Simulation summary

C11b Cr2Al [I4/mmm], +0.8% biaxial strain in the (110) plane / MACE-MPA-0 (machine-learned potential) / V/N: 13 A^3/atom
Mg2Cd5Te7 [R3m] / PBEsol+D3(BJ) / hole effective mass (harmonic mean over directions): 0.221 m_0
Ba2CuSi [R3m], on the lattice of Ba2PtSi / PBEsol (remark: doubtful: two programs disagree under PBEsol) / ⟨ρλ⟩ (orientational average): 26.59 10⁻¹⁶ Ω m² / in-plane ρ0 × λ (⊥ c): 23.55 10⁻¹⁶ Ω m²
Zr3Si [I4/mmm] / WC / electronic DOS in a window of about ±0.2 eV centered on the Fermi energy: 1.018 states/eV per atom / average Fermi velocity: 3.036 10⁵ m/s
Hf2AgCu [P4/mmm] / PET-OMAD-S (machine-learned potential) / frequency of the lowest Γ-point optical mode (negative values denote imaginary frequencies): 78.77 1/cm
YInGe2O7 [C2] / LDA (remark: doubtful: it includes the strain energy of another functional's geometry) / ΔE_mix vs. C2/m In2Ge2O7 and C2/m Y2Ge2O7: -6.508 meV atom⁻¹
LiAuH2 [R-3m], +3% uniaxial strain along [0001] / B1WC / calculated minimum direct energy gap: 1.265 eV
orthorhombic InVO4 / PET-OMAD-S (machine-learned potential) / Voigt–Reuss–Hill shear modulus: 41.51 GPa / Hill Young's modulus EH: 106.5 GPa / polycrystalline Poisson's ratio ν (Hill average): 0.282 / aggregate compressional wave velocity VP: 5.414 km/s / polycrystalline transverse sound velocity: 2.981 km/s / elastic Debye temperature θD: 414.3 K
KRbCrH5 [Pmmm] / r2SCAN (remark: not the ground state) / largest normal-mode wavenumber at the simulation cell's Brillouin-zone center: 1535 1/cm / maximum site-projected spin moment: 2.342 μ_B / ΔE_mix vs. P4/mmm Rb2CrH5 and P4/mmm K2CrH5: -0.050 meV atom⁻¹
Sn2MoSiO6 [R3] / optB86b-vdW / total magnetic moment per atom: 0.2 μ_B/atom
Gd3YIr6Ga2 [R3m] / HSE06 / total magnetic moment per atom: 1.8 μ_B/atom
Ti3HfCN3 [I4mm] / r2SCAN / V/N: 10 A^3/atom
CdYAl [P63/mmc] / r2SCAN / V/N: 23 A^3/atom
CsPbI3 [Cmcm] / PBEsol / frequency of the lowest Γ-point optical mode (negative values denote imaginary frequencies): 22.43 1/cm / mean electronic dielectric constant ε∞: 5.271 / directionally averaged long-wavelength refractive index: 2.296; vs experiment: CsPbI3 (phase not stated): refractive index = 2.46 (at 435 nm)
TiCoAl5 [P4/mmm] / HISS / calculated band gap: 0.0 eV
hexagonal K3Sb / PBEsol / calculated band gap: 0.4 eV; vs experiment: band gap = 1.1 eV (hexagonal, Na3As type, n-type)